Simulation summary

compound & system & method & remark & ⁷¹Ga C_Q [MHz] & quadrupolar asymmetry parameter η$_{Q}$ \\
\hline
low-density a-InGaZnO$_{4}$ model with ρ = 5.24 g·cm⁻³ & Ga atom (neighbours O at 1.84, 1.85, 1.90 and 1.91 Å; nearest metal Zn at 3.07 Å; 2.88 Å from the defect) at interstitial H (charge +1; as a hydroxyl; nearest metals In at 2.4 Å, In at 2.6 Å, Ga at 2.9 Å, Ga at 3.0 Å and Zn at 3.2 Å) & LAK on r2SCAN geometries & such values missed their lab check; a learned potential made the glass & 28.6 & 0.26 \\